Calculated properties

We ran a mean-field microkinetic model on rev-vdW-DF2 (worse than guessing on published processes) on the Rh(acac)3/HCOOH thermal ALD process for Rh on Rh(211) (doses: 10 Pa for 2 s then 100 Pa for 10 s, with 5 s purges, acac: acetylacetonate) (remark: this model missed its lab check; every site acts as a step edge in the model; the model has no sink for the precursor's carbon, so any that stays limits growth; no growth of Rh, with solid C favoured; that may be false, as this functional puts deposition too far uphill; not yet steady) and found that its net growth per cycle (GPC) of Rh at 100 °C is 0.00 atoms/nm².